Q: What does r²SCAN+U give for triclinic Ag2CrF6 (P-1, triclinic)?
A: The net spin moment is 0.22 μ_B/atom.

Task: estimate the DFT-r2SCAN result for rhombohedral Ba2YbBiO6 (R-3, rhombohedral).
Answer: net spin moment 0.00 μ_B/atom